First-principles data

PBE gives C1 Ge1 Si2 in No. 115 a mean density of states in a window of roughly ±0.2 eV centred on E_F of 0.217 states/eV per atom and a mean Fermi speed of 5.104 10⁵ m/s.
PBEsol predicts that a nanosheet of Mo1 S4 W1 has a calculated bandgap energy of 1.65 eV.
PBE gives Ba2 O6 Ru1 Ti1 in No. 225 (+3% shear deformation between [110] and [001]) a mean density of states in a window of roughly ±0.2 eV centred on E_F of 0.246 states/eV per atom, a spin polarization P close to the Fermi level of -85.45 %, a largest atomic spin magnetic moment of 1.347 Bohr magnetons, a ΔE vs. the undeformed cell of 3.641 meV/atom and a tangential stress of 2.974 GPa.
r2SCAN predicts that Al2 Ga3 Sb5 in No. 160 has a calculated minimum direct band gap of 0.712 eV. When Al0.4Ga0.6Sb (alloy, F-43m) is measured, the band gap is 1.16 eV (300 K, cast ingot, p-type 8.6e17 to 2.8e18 cm-3, optical).
GFN1-xTB (tight binding) predicts that alpha-Si₃N₄ in No. 159 (-1% axial strain in the [1-100] direction) (remark: doubtful: it includes the strain energy of another functional's geometry) has a ΔE vs. the undeformed cell of 6.714 meV/atom.
PBEsol gives Ga1 In1 O3 in No. 161 (biaxial ε_∥ = +0.8%, (0001) plane) a lattice strain perpendicular to the (0001) planes of -0.695 %.
MACE-MPA-0 (machine-learned potential) predicts that Ge4 S2 Se1 Te1 in No. 119 has a lowest optical phonon frequency at Γ (imaginary shown as negative) of -112.5 cm⁻¹.
PBEsol predicts that As1 Na3 Se3 in No. 198 (biaxial ε_∥ = -1.2%, (001) plane) (remark: doubtful: the k-points may have missed a band edge, or a crossing of bands) has a calculated bandgap energy of 1.98 eV.
PBE gives Ga1 Li1 O6 Ti2 in No. 123 a mean density of states in a window of roughly ±0.2 eV centred on E_F of 0.326 states/eV per atom.
PET-OMat-S (machine-learned potential) predicts that Cr2SbCl in R-3m has an elastic stiffness constant C44 of 8.33 GPa, a Poisson's ratio (Voigt–Reuss–Hill average) of 0.427, a polycrystalline P-wave velocity of 3.319 km s⁻¹, a polycrystalline transverse sound velocity of 1.187 km s⁻¹ and a θ_D^el of 144.2 K.
LDA gives AuCo2Sn in P-6m2 (spins ferromagnetic) (remark: doubtful: it includes the strain energy of another functional's geometry) an E_f of 0.29 eV/atom.
r2SCAN predicts that B1 F4 In1 S1 in No. 216 has a mean density of states in a window of roughly ±0.2 eV centred on E_F of 0.052 states/eV per atom.